Computed values

With r²SCANh, we obtain for ordered Hf0.5Zr0.5O2 (I-4m2) a computed widest gap near the Fermi level of 5.520 eV and a computed gap between filled and empty levels of 5.520 eV.
Calculations on LaCu2Pt3 (Cmmm) with RPBE yield a density of states within about 0.4 eV of the Fermi level of 0.440 states/eV per atom.
In experiments on GaP (F-43m), the work function is 4.7 eV. Calculations on the GaP (0001) surface (R-3m) (d_slab = 12.9 Å) with PBE+D3 yield a work function of 4.41 eV.
Calculations on Hf2ZrAl (Pmm2) with r2SCAN yield a volume of 20.9 Å³ per atom.
Calculations on the cubic BAs (110) surface (F-43m) (d_slab = 20.4 Å) with r2SCAN yield an ionization potential of 5.25 eV.
Calculations on the ordered Ge0.25Si0.75 (100) surface (C2/m) (12.7-Å-thick slab passivated with hydrogen) with HSE06@PBE yield an ionization potential of 5.00 eV.
With PBEsol, we obtain for a neutral Nb-on-Hf antisite defect (NbHf) in HfNb3N4 (Imm2) (32 atoms/cell) a density of states within about 0.4 eV of the Fermi level of 0.290 states/eV per atom.
When bulk Si (diamond structure, Fd-3m) is measured, the band gap is 1.12 eV. With HSEsol, we obtain for the Si (111) surface (9.4-Å-thick slab passivated with hydrogen) a computed band gap of 1.71 eV.